First-principles data

PET-MAD-S 1.6 (machine-learned potential) run on TiHfN₂ (space group C2, monoclinic), +2.4% equibiaxial strain in (001) finished: cell volume per atom = 11.0 Å³/atom
DFT-LDA run on LiCu3O2 (space group R-3m) finished: cell volume per atom = 11.8 Å³/atom